According to r²SCAN+D4, C6H4ClNO (P21) (+2% (100) biaxial strain) (remark: doubtful) has a mean electron mass of 4.46 electron masses.